DFT results

Formula, Space group, Case, Method, Remark, Result
C₅H₄N₂O₃Se₂, P1̄, 2 GPa, r²SCAN+D3(BJ), -, calculated minimum vertical band gap 2.362 eV
CrHf₂Pd, Fm3̄m, -, LDA (VWN), doubtful, mean Fermi speed 2.377 10⁵ m/s